Crystal	Space group	Case	Method	Bulk modulus [GPa]
orthorhombic ordered ZnS0.25Se0.75	Pmm2	-	r2SCAN	68
monoclinic TiZrSc6O2	Cm	on the lattice of Sc6HfZrO2	r2SCAN	82
Zn2RhAl3	R-3m	at 10 GPa	HSE06	147
tetragonal Ni2BeSi	P4/mmm	-	r2SCAN	207
tetragonal Ni2PtCoRu2	P4mm	-	LDA	302
trigonal NiIr2Si2	P3m1	-	PET-OMat-S (machine-learned potential)	181
tetragonal La5BaS8	I-4	-	r2SCAN	70
cubic BiInHf6	Pm-3	-	r2SCAN	113
1T-zirconium ditelluride	P-3m1	-	r2SCAN+D3(BJ)	27
MnGa2	P4/mmm	-	optPBE-vdW	93
TiFe2Si3	Cmmm	-	PET-OMat-S (machine-learned potential)	165
orthorhombic PtCoMnTi	Pmmm	-	MACE-MPA-0 (machine-learned potential)	180
WOF4	C2/c	on the lattice of ReOF4	rVV10	20
orthorhombic CuPt5	Amm2	-	SevenNet-l3i5 (machine-learned potential)	207
Hf6SnBi2	P-62m	-	HSE06	117
tetragonal BeMg3N2O	P4/mmm	-	CHGNet 0.3.0 (machine-learned potential)	118